{"compound": "gaseous Re(OH)3⁺", "system": "quartet, cation of: trihydroxorhenium", "method": "ωB97X-D3(BJ)", "remark": "a ground state's spin is unsure", "Hirshfeld charge of the rhenium atom [e]": 0.96, "charge on each hydroxyl ligand (Hirshfeld) [e]": 0.01, "net Hirshfeld spin population at the Re site": 2.59, "Hirshfeld spin population on each OH ligand": 0.14}
{"compound": "gaseous Re(OMe)⁻", "system": "sextet, anion of: methoxorhenium", "method": "ωB97X-D3(BJ)", "Hirshfeld charge of the rhenium atom [e]": -0.54, "Hirshfeld partial charge on the methoxido ligand [e]": -0.46, "net Hirshfeld spin population at the Re site": 4.81, "Hirshfeld spin population on the methoxo ligand": 0.19}
{"compound": "gaseous ReBr", "system": "name: rhenium monobromide", "method": "ωB97X-D3(BJ)", "remark": "a ground state's spin is unsure", "Hirshfeld charge of the rhenium atom [e]": 0.28, "Hirshfeld charge of the bromine atom [e]": -0.28, "net Hirshfeld spin population at the Re site": 5.69, "net Hirshfeld spin population at the Br site": 0.31}
{"compound": "gaseous ReO2", "system": "name: rhenium dioxide", "method": "ωB97X-D3(BJ)", "Hirshfeld charge of the rhenium atom [e]": 0.66, "Hirshfeld charge per O atom [e]": -0.33, "net Hirshfeld spin population at the Re site": 2.80, "spin population (Hirshfeld) of each oxygen atom": 0.10}